We ran optB88-vdW on the Na_{Ba} defect in scheelite-type barium tungsten oxide (sublattice concentration 1/8) and found that its total spin moment ms of the cell is 0.974 μ_B and its maximum local spin moment is 0.064 μ_B.
When a (1 0 0) slab of TiNbCN (C2/m) (8.7 Å slab) is calculated with PBEsol, the N(E) within ~0.2 eV of EF is 0.418 states/eV per atom.
When PbInGaO4 (Imma) is calculated with HSE06, the density ρ is 7.886 g/cm^3, the average nearest-neighbor distance ⟨dNN⟩ is 2.082 Å, the a is 6.123 Å, the b-axis lattice constant is 6.981 Å, the unit-cell parameter c is 8.981 Å and the average bond length from In to its 6 closest atoms is 2.218 Å.
When the (100) surface of LiCaBi (Pnma) (3.8 Å film) is calculated with r2SCAN+D3(BJ)-ATM, the conduction band minimum below the vacuum level is 1.77 eV.
We ran r2SCAN+D3(BJ) on Hg substituting for Cd in CdZn3Se2Te2 (P3m1) (1 in 4) (remark: doubtful: it includes the strain energy of another functional's geometry) and found that its substitution energy is 0.81 eV.
When a (110)-oriented film of Hf₅RuRh₄ (approximately 9 Å thick, with Cu on the outermost Rh sites) is calculated with HISS, the N(E) within ~0.2 eV of EF is 0.775 states/eV per atom.
We ran PBEsol+DMFT on the Au_{V} defect in VSe (vanadium(II) selenide) (Cmcm) (sublattice concentration 1/16) and found that its maximum long-time d-shell magnetic moment in the paramagnetic phase is 2.904 μ_B and its maximum short-time (τ = 0) d-shell moment is 3.062 μ_B.
We ran optB88-vdW on W₃Ag (Immm) and found that its N(E) within ~0.2 eV of EF is 0.678 states/eV per atom and its average vF is 4.179 10⁵ m/s.
We ran HISS on K₂AgAuSe₂ (Amm2) and found that its atomic volume is 27.7 A^3/atom.
We ran r2SCAN+rVV10 on CoIrPt4Al8 (C2/m) (remark: doubtful: it includes the strain energy of another functional's geometry) and found that its formation energy referenced to the R3̄m phases of CoPt₂Al₄ and IrPt₂Al₄ is 3.586 meV atom⁻¹.
When Ti2TaCu6 (P6/mmm) is calculated with r²SCAN, the N(E) within ~0.2 eV of EF is 0.469 states/eV per atom.
We ran PBEsol on SrMgAl₃ (I4̄m2) and found that its N(E) within ~0.4 eV of EF is 0.313 states/eV per atom.
We ran BLYP on the Se_{S} defect (4-fold site) in lacunar spinel V₄AlS₈ (F4̄3m) (sublattice concentration 1/16) (remark: doubtful: it includes the strain energy of another functional's geometry) and found that its substitution energy is -0.45 eV.
We ran r²SCAN on TiNb₃ (Fm3̄m) and found that its atomic volume is 17.7 A^3/atom.
We ran HSE06 on a (0 0 1) slab of GdRu₂B₂ (Fddd) (4.9 Å slab) (remark: doubtful: it includes the strain energy of another functional's geometry) and found that its γ_surf is 2.22 J/m2.
When a (0 0 1) slab of SrMoO₄ (strontium molybdate(VI)) (P2₁/c) (10.5 Å slab) is calculated with r²SCAN, the calculated minimum direct energy gap is 4.449 eV.